Simulation summary

crystal, system, theory, remark, final length of the Ta-N bond formed in the reaction [Å]
β-Si3N4(0001) with NH2 at 6.0 × 10¹⁴ cm⁻² and NH at 6.0 × 10¹⁴ cm⁻², "reaction N-TaCl4* + N2H4 → N-TaCl3(NHNH2)* + HCl (co-reactant's ligand exchange; following N-H* + TaCl5 → N-TaCl4* + HCl; the grafted Ta is bonded to one N of the surface; one surface proton has also moved), 1.50 nm² surface cell", r2SCAN+rVV10, other bonds change too, 1.96